Calculated properties

r2SCAN meta-GGA predicts that SnAuLi2 (space group F-43m) has a bulk modulus of 65 GPa.